DFT results

ordered Sn0.125Si0.875C (space group R3m) by DFT-PBEsol -> direction-averaged hole mass m_h (harmonic mean) 0.610 m_e
As3Ga4InN2 (space group R3m) by AM05 -> near-Fermi-level density of states (DOS, window half-width ≈ 0.2 eV) 0.092 states/eV per atom